First-principles data

monoclinic TaNi3 by GGA-PBE -> formation energy -0.37 eV/atom